First-principles data

At the PBE level, alpha-Si3N4 (P31c) (-1% biaxial strain in the (0001) plane) shows an average in-plane normal stress (+ tensile, − compressive) of -4.790 GPa. At the PBE level, orthorhombic Sn₂ZrBa₃O₉ (Cmmm, no. 65) ((001) in-plane biaxial strain of -2.25%, no out-of-plane cell relaxation) shows an average in-plane normal stress (+ tensile, − compressive) of -8.871 GPa. At the LDA level, rutile tin dioxide (+1% (001) biaxial strain) shows an average in-plane normal stress (+ tensile, − compressive) of 3.051 GPa. According to PBEsol, monoclinic SnGeSb₂Te₅ (Cm, no. 8) (+2% (010) biaxial strain) has an average in-plane normal stress (+ tensile, − compressive) of 1.430 GPa. At the PBEsol level, monoclinic Ag₇LiO₄ (C2/m, no. 12) ((100) in-plane biaxial strain of +3%, no out-of-plane cell relaxation) shows an average in-plane normal stress (+ tensile, − compressive) of 4.506 GPa. At the PBE level, ZrCuInBi (P4/nmm) (+1% biaxial strain in the (001) plane) (remark: doubtful) shows an average in-plane normal stress (+ tensile, − compressive) of 1.191 GPa. At the PBEsol level, rhombohedral Co₂Fe (R3m, no. 160) ((101̄0) in-plane biaxial strain of +3%, no out-of-plane cell relaxation) shows an average in-plane normal stress (+ tensile, − compressive) of 10.70 GPa. According to PBEsol, tetragonal Cr₄ZnCuO₈ (I4̄m2, no. 119) (+2.4% (100) biaxial strain) (remark: doubtful) has an average in-plane normal stress (+ tensile, − compressive) of 6.433 GPa. At the PBEsol level, orthorhombic TiHfSr₂O₆ (Amm2, no. 38) (-2.4% (001) biaxial strain) shows an average in-plane normal stress (+ tensile, − compressive) of -8.430 GPa. At the PBEsol level, orthorhombic SnZrPb₂O₆ (Amm2, no. 38) ((001) in-plane biaxial strain of +2%, no out-of-plane cell relaxation) shows an average in-plane normal stress (+ tensile, − compressive) of 5.907 GPa. According to PBEsol, CaF2-type cobalt disilicide (-0.75% (001) biaxial strain) (remark: doubtful) has an average in-plane normal stress (+ tensile, − compressive) of -1.638 GPa. According to PBEsol, ErNi2Si2 (I4/mmm) (+3% biaxial strain in the (100) plane, other dimensions held) has an average in-plane normal stress (+ tensile, − compressive) of 8.474 GPa. At the PBEsol level, monoclinic Cu₃Ni₂ (C2/m, no. 12) ((100) in-plane biaxial strain of +1.5%, no out-of-plane cell relaxation) shows an average in-plane normal stress (+ tensile, − compressive) of 6.125 GPa. According to r²SCAN, monoclinic BiSrO₃ ((001) in-plane biaxial strain of +4.5%, no out-of-plane cell relaxation) has an average in-plane normal stress (+ tensile, − compressive) of 10.63 GPa. At the PBEsol level, Ti4NiP (P4/mcc) (-0.75% biaxial strain in the (100) plane) (remark: doubtful) shows an average in-plane normal stress (+ tensile, − compressive) of -1.559 GPa. According to rigid-ion Morse (force field), tetragonal manganese(II) oxide (I4̄m2, no. 119) (-1.5% (001) biaxial strain) has an average in-plane normal stress (+ tensile, − compressive) of 0.352 GPa.